compound  space group  case  functional  CBM depth below vacuum [eV]
FrNa2AsS4  #121  (100) surface, 7.2 Å thick film  HISS  2.62